Crystal; Space group; Theory; Result
Si₈BAs; P1, #1; r²SCAN; "volumetric mass density 2.79 g/cc; E_coh 4.65 eV/atom"
K₂PbSnO₃; R3m, #160; HSE; calculated energy band gap 2.07 eV